First-principles data

crystal & case & functional & remark & isotropic ¹⁷O hyperfine constant a$_{iso}$ [MHz] & principal value of A(¹⁷O) with the smallest magnitude [MHz] & oxygen-17 principal hyperfine parameter A of intermediate magnitude [MHz] & principal ¹⁷O hyperfine coupling constant of largest magnitude [MHz] \\
\hline
amorphous In-Ga-Zn oxide (In:Ga:Zn = 2:3:1) & O atom (neighbours Zn at 1.98 Å (which has 4 O), Ga at 2.04 Å (5 O), In at 2.12 Å (5 O), In at 2.25 Å (6 O); 5.03 Å from the defect) at an O vacancy holding one H (charge 0; as H on metal; the missing O was bonded to 1 In and 2 Ga; nearest metals Ga at 1.7 Å, In at 2.2 Å, Ga at 2.4 Å, Ga at 3.4 Å and Ga at 3.8 Å) & r²SCAN & not checked against measurements; a learned potential made the glass; this form is never the stable one in HSE06 & -73.0 & -59.0 & -59.0 & -101 \\
amorphous Ga-Zn oxide (Ga:Zn = 2:1) & O atom (neighbours Ga at 1.87 Å (which has 4 O), Ga at 1.93 Å (3 O), Zn at 2.09 Å (5 O), Zn at 2.16 Å (4 O); 2.83 Å from the defect) at an O vacancy (charge +1; the missing O was bonded to 2 Ga and 1 Zn; nearest metals Ga at 1.9 Å, Zn at 2.2 Å, Ga at 2.7 Å, Ga at 3.1 Å and Ga at 3.3 Å) & HSE06 on r²SCAN geometries & not checked against measurements; a learned potential made the glass; this form is never the stable one in HSE06 & -71.1 & -60.9 & -61.4 & -91.0 \\
amorphous indium gallium zinc oxide with an atomic ratio of In:Ga:Zn = 1:4:1 & O atom (neighbours Ga at 1.83 Å (which has 4 O), Zn at 1.98 Å (5 O), In at 2.12 Å (5 O); 3.23 Å from the defect) at an O vacancy holding one H (charge 0; as H on metal; the missing O was bonded to 1 In, 1 Ga and 1 Zn; nearest metals In at 1.9 Å, Ga at 1.9 Å, Zn at 2.3 Å, Ga at 3.5 Å and Ga at 3.7 Å) & LAK on r²SCAN geometries & not checked against measurements; a learned potential made the glass; it may ionize in a larger cell; this form is never the stable one in HSE06 & -62.6 & -56.1 & -56.4 & -75.3 \\
low-density a-InGaZnO$_{4}$ (ρ = 4.75 g/cm³) & O atom (neighbours Zn at 1.88 Å (which has 3 O), Zn at 1.95 Å (4 O), In at 2.10 Å (3 O); 4.09 Å from the defect) at an O vacancy holding one H (charge 0; as H on metal; the missing O was bonded to 2 In and 1 Zn; nearest metals In at 2.1 Å, Zn at 2.2 Å, In at 2.4 Å, Ga at 3.1 Å and Ga at 3.8 Å) & LAK on r²SCAN geometries & not checked against measurements; a learned potential made the glass; it may ionize in a larger cell; this form is never the stable one in HSE06 & -98.0 & -85.0 & -86.0 & -125 \\
gallium zinc oxide (amorphous, 1 Ga per 2 Zn) & O atom (neighbours Ga at 1.88 Å (which has 3 O), Zn at 1.93 Å (4 O), Zn at 2.00 Å (5 O), Zn at 2.09 Å (4 O); 2.92 Å from the defect) at an O vacancy holding one H (charge 0; as H on metal; the missing O was bonded to 1 Ga and 2 Zn; nearest metals Zn at 1.7 Å, Ga at 1.9 Å, Zn at 2.3 Å, Zn at 3.2 Å and Zn at 3.4 Å) & HSE06 on r²SCAN geometries & not checked against measurements; a learned potential made the glass; it may ionize in a larger cell; this form is never the stable one in HSE06 & -66.6 & -57.0 & -57.5 & -85.3 \\
indium gallium oxide (amorphous, 3 In per 1 Ga) & O atom (neighbours In at 2.06 Å (which has 6 O), In at 2.07 Å (6 O), In at 2.14 Å (4 O); 3.14 Å from the defect) at an O vacancy with one H 3.4 Å away (charge 0; as H on metal; the missing O was bonded to 2 In and 1 Ga; the metals nearest to the vacant site are In at 2.0 Å, In at 2.1 Å, In at 3.4 Å, In at 3.5 Å and In at 3.7 Å) & r²SCAN & not checked against measurements; a learned potential made the glass; this form is never the stable one in HSE06 & -58.6 & -43.3 & -43.3 & -89.2 \\